crystal	space group	case	functional	surface energy σ [J/m2]
(001)-oriented BaAg3Al2 surface	Cmcm	half a plane of Al termination above BaAg3	DFT (r2SCAN)	0.97
Ba4Sn2O	P21/m	(001) surface, ending in Ba over Ba and SnO	DFT (r2SCAN)	0.64
sylvanite (AgAuTe4)	-	(21-2) face, Te termination above Te and Ag2Au2Te4	r2SCAN+rVV10	0.47
TiCoB3	Cmcm	(001) surface, ending in TiCoB3 over TiCoB3	DFT (r2SCAN)	3.63
HfZrO4	Cmmm	(100) surface, ending in O over HfZrO2	DFT (r2SCAN)	1.17
(001)-oriented MnAlF5 surface	Cmcm	half a plane of Mn termination above 2 F	r2SCAN+U	0.70
(010)-oriented ScWO4 surface	Cmmm	O termination above ScWO2	r2SCAN+U	0.95
(001)-oriented SrRh2Ga2 surface	Fddd	Rh termination above SrGa2	DFT (r2SCAN)	1.67
(010)-oriented ZrRh surface	Cmcm	Rh termination above Zr	DFT (r2SCAN)	1.67
(010)-oriented La6Ir2O surface	P2_1/c	La termination above La and Ir	DFT (r2SCAN)	0.90
CePdGa6	P4/mmm	(001) surface, ending in half a plane of Ce over Ga	DFT (r2SCAN)	1.17
Ti2NiP5	Pnma	(101) surface, ending in Ni over 2 P	DFT (r2SCAN)	1.48
V5Mo2	C2/m	(100) surface, ending in half a plane of V over Mo, V and V	DFT (r2SCAN)	3.10
(110)-oriented Pd3Zn5 surface	Cmmm	half a plane of Zn termination above Pd	DFT (r2SCAN)	1.38
Ca4Al2Si2O11	C2	(100) surface, ending in half a plane of O over Ca	DFT (r2SCAN)	1.45
SmCuO2	R-3m	(01-12) surface, ending in O over SmCu	DFT (r2SCAN)	0.75